{"formula": "Ba3Ru2TaO9", "sg": "P63/mmc", "xc": "r2SCAN meta-GGA", "remark": "has imaginary modes", "most imaginary phonon frequency [cm-1]": -61}
{"formula": "cubic antiperovskite Ca3GeO", "sg": "Pm-3m", "xc": "r2SCAN meta-GGA", "remark": "has imaginary modes", "most imaginary phonon frequency [cm-1]": -43}
{"formula": "Ba5TaN4F2", "sg": "Amm2", "xc": "r2SCAN meta-GGA", "remark": "has imaginary modes", "most imaginary phonon frequency [cm-1]": -52}
{"formula": "BaMo2O8Tl2", "sg": "R-3m", "xc": "r2SCAN meta-GGA", "remark": "has imaginary modes", "most imaginary phonon frequency [cm-1]": -56, "highest phonon frequency [cm-1]": 923, "highest longitudinal phonon frequency at gamma [cm-1]": 923}